Computed values

At the r2SCAN shifted to the HSE06 gap level, Ca3MnN3 [P63/m] shows a n_∞ of 2.51, an optical dielectric constant of 6.29, a RI at 589 nm of 2.71, a birefringence in the long-wavelength limit of 0.108, a 589 nm birefringence of 0.189 and an E_onset (direct absorption, α = 1/μm) of 1.60 eV.